Calculated properties

DFT (PBEsol) run on La₂Fe₃ZnSb₄ (P-4m2) finished: density = 8.116 g/cm³, mean distance to the nearest neighbour = 2.690 Å, lattice constant a = 4.443 Å, lattice constant c = 10.34 Å, mean distance from the Fe site to its first shell of neighbours = 2.560 Å
DFT (PBEsol) run on La₂Pt₃ZnSb₄ (P-4m2) finished: density = 10.39 g/cm³, mean distance to the nearest neighbour = 2.783 Å, lattice constant a = 4.710 Å, lattice constant c = 10.20 Å, mean distance from the Pt site to its first shell of neighbours = 2.654 Å
DFT (PBEsol) run on Zr₆FeMg₅ (Immm) finished: density = 4.888 g/cm³, mean distance to the nearest neighbour = 2.800 Å, lattice constant a = 4.866 Å, lattice constant b = 7.085 Å, lattice constant c = 14.28 Å, mean distance from the Mg site to its 14 nearest neighbours = 3.223 Å
DFT (r2SCAN) run on Ta₂SnTe₄ (Imm2) finished: density = 8.145 g/cm³, mean distance to the nearest neighbour = 2.831 Å, lattice constant a = 3.708 Å, lattice constant b = 16.83 Å, lattice constant c = 6.476 Å, mean distance from the Te site to its first shell of neighbours = 2.837 Å